Simulation summary

formula & symmetry & method & K$_{0}$ [GPa] \\
\hline
ordered Cd$_{0.5}$Hg$_{0.5}$S & P-4m2, No. 115 & PET-OMat-S (machine-learned potential) & 51 \\